Computed values

Compound	Space group	Functional	Remark	Energy of mixing from Cu2CdSiS4 and Cu2CdGeS4 in the Pmn21 structure [meV/atom]
Cd2 Cu4 Ge1 S8 Si1	Pm	WC	doubtful: it includes the strain energy of another functional's geometry	0.794